Computed values

Task: estimate the r²SCAN+rVV10 result for a substitutional Al impurity at the Sn site (Al(Sn)) (site 1 of 2) in Mn2FeSn3 (Cmmm, No. 65) (substituted fraction x = 1/18) (remark: doubtful: it includes the strain energy of another functional's geometry).
Answer: substitutional energy 0.19 eV

Q: What does DFT-LDA give for a substitutional Bi impurity at the S site (Bi(S)) in Ag2HgSnS2Te2 (C2, No. 5) (substituted fraction x = 1/8) (remark: doubtful: it includes the strain energy of another functional's geometry)?
A: The substitutional energy is 1.30 eV.

Task: estimate the HSE06 hybrid DFT result for a substitutional Mg impurity at the Rh site (Mg(Rh)) (12-fold site) in Rh2Al5 (P63/mmc, No. 194) (substituted fraction x = 1/8) (remark: doubtful: it includes the strain energy of another functional's geometry).
Answer: substitutional energy 4.58 eV

Task: estimate the HSE06 hybrid DFT result for a substitutional Mn impurity at the Zn site (Mn(Zn)) in kesterite-type copper zinc germanium sulfide (substituted fraction x = 1/5).
Answer: substitutional energy -0.40 eV

Q: What does r2SCAN meta-GGA give for a substitutional La impurity at the Ca site (La(Ca)) (18-fold site) in Ca3Pt4Zn7 (P-1, No. 2) (substituted fraction x = 1/6)?
A: The substitutional energy is -0.74 eV.

Q: What does HSE06 hybrid DFT give for Br substituting for Cl in LuH2O2Cl (Pnma) (1 in 8)?
A: The substitutional energy is 0.55 eV.

Q: What does SCAN+rVV10 give for C substituting for N in MnN4H8Cl2 (C2/m) (1 in 12) (remark: doubtful: it includes the strain energy of another functional's geometry)?
A: The substitutional energy is 0.81 eV.

Task: estimate the PET-MAD-S 1.6 (machine-learned potential) result for a substitutional Sb impurity at the As site (Sb(As)) in SrRh6GeAs3 (P-6m2, No. 187) (substituted fraction x = 1/9).
Answer: substitutional energy 0.43 eV